Computed values

Calculations on the elementary step BH3* → BH2* + H* on O-covered Mo(110) with 10.7 preadsorbed O atoms per nm² (A = 1.12 nm²) with optB88-vdW//rev-vdW-DF2 (remark: the same calculation in rev-vdW-DF2 missed its lab check on clean surfaces' barriers; the layer has a lower arrangement that the search missed; the barrier may be far too high, as the path may not begin at the reactant's lowest pose; the layer rearranges into a higher form than its reference, and a lower one may exist; the barrier may be too low, as DFT didn't follow the whole path; any barrier to entering the layer is left out) yield an apparent activation energy relative to the gas-phase reactant of -1.10 eV.
With rev-vdW-DF2, we obtain for the dissociation of adsorbed HCOOH into adsorbed CHOH and O on Ru(0001) at an EtCp precoverage of 1.9 nm⁻² (A = 1.59 nm²) (remark: this method missed its lab check on clean surfaces' barriers; any barrier to entering the layer is left out) an apparent activation energy relative to the gas-phase reactant of -0.04 eV.
With r²SCAN+rVV10//rev-vdW-DF2, we obtain for the elementary step Si2H6(ad) → SiH3SiH2(ad) + H(ad) on acac-modified Rh(111) (ligand density 1.9 nm⁻²) (1.57 nm² cell, acac: acetylacetonate) (remark: the same calculation in rev-vdW-DF2 missed its lab check on clean surfaces' barriers; any barrier to entering the layer is left out; the saddle is mainly another motion than the bond's breaking; the slab's lower magnetic state isn't used) an apparent activation energy relative to the gas-phase reactant of 0.02 eV.
Calculations on the reaction Co(iPr-amd)2* → Co(iPr-amd)* + iPr-amd* on Co/Si-terminated CoSi(100) (iPr-amd: N,N'-diisopropylacetamidinate) with rev-vdW-DF2 (remark: this method missed its lab check; the barrier may be far too high, as the path may not begin at the reactant's lowest pose; only an estimate, as no saddle converged) yield an apparent activation energy relative to the gas-phase reactant of -2.91 eV.
With rev-vdW-DF2, we obtain for the elementary step AlF2I* → AlFI* + F* at the Al/Co-terminated (110) surface of CoAl (remark: this method missed its lab check) an apparent activation energy relative to the gas-phase reactant of -1.28 eV.
With rev-vdW-DF2, we obtain for Si3H8* → SiH3SiH2SiH2* + H* on Si-terminated C54-TiSi2(111) with 10.3 Cl/nm² preadsorbed (A = 1.36 nm²) (remark: this method missed its lab check on clean surfaces' barriers; the layer has a lower arrangement that the search missed; the surface itself rearranges; counts from the reactant's rearranged layer; the top may be too high, as its layer is in a higher form than the reactant's; may include a further rebuilding of the surface) an apparent activation energy relative to the gas-phase reactant of 1.61 eV.
Calculations on the decomposition of surface-bound SiF4 to surface-bound SiF3 and fluorine adatom on Ir(111) with RPBE//rev-vdW-DF2 yield an apparent activation energy relative to the gas-phase reactant of 1.50 eV.
With r²SCAN+rVV10//rev-vdW-DF2, we obtain for the reaction Ni(iPr-amd)2* → Ni(CH3CH(CH2)NC(CH3)NCH(CH3)CH3)(iPr-amd)* + H* on Al/Ni-terminated NiAl(110) precovered with 21.9 Ni per nm² (1.64 nm² cell, iPr-amd: N,N'-diisopropylacetamidinate) (remark: the same calculation in rev-vdW-DF2 missed its lab check on clean surfaces' barriers; the barrier may be far too high, as the path may not begin at the reactant's lowest pose; may include the slab's own magnetism) an apparent activation energy relative to the gas-phase reactant of -3.16 eV.
Calculations on splitting of chemisorbed SiCl2I2 into adsorbed SiCl2I and an iodine adatom on Si-terminated MoSi2(112) with the tetragonal structure with RPBE//rev-vdW-DF2 yield an apparent activation energy relative to the gas-phase reactant of 0.27 eV.
Calculations on cleavage of a bond to Cl in SiCl3N(C(CH3)(NCH3))(CH3)* forming SiCl2N(C(CH3)(NCH3))(CH3)* and Cl* on δ-Ni2Si(100) with Ni termination (lattice constants b < a < c) with r²SCAN+rVV10//rev-vdW-DF2 (remark: the same calculation in rev-vdW-DF2 missed its lab check; DFT didn't follow the whole path) yield an apparent activation energy relative to the gas-phase reactant of -1.41 eV.
With RPBE//rev-vdW-DF2, we obtain for the reaction Al(hfac)I2* → Al(hfac)I* + I* on Al-terminated θ-CuAl2(001) (hfac: hexafluoroacetylacetonate) (remark: an earlier saddle may be higher; the top lies below the separated reactants or products) an apparent activation energy relative to the gas-phase reactant of -1.14 eV.
With rev-vdW-DF2, we obtain for the reaction AlH2(Cp)* → AlH2* + (Cp)* on Al-terminated γ-TiAl(110) (remark: this method missed its lab check) an apparent activation energy relative to the gas-phase reactant of -1.49 eV.